Calculated properties

DFT-r2SCAN predicts that a (110) slab of Ag2PbBr4 (space group C2/m, No. 12) (12.7 Å film) has a mean distance to the nearest neighbour of 2.663 Å, a distance between the film's outermost nuclei of 11.50 Å and a shortest distance between two atoms of 2.547 Å.
DFT-HSE06 predicts that a (100) slab of BaSrMgAs2 (space group Cmc21, No. 36) (4.5 Å film) has a mean distance to the nearest neighbour of 2.760 Å, a distance between the film's outermost nuclei of 6.445 Å and a shortest distance between two atoms of 2.581 Å.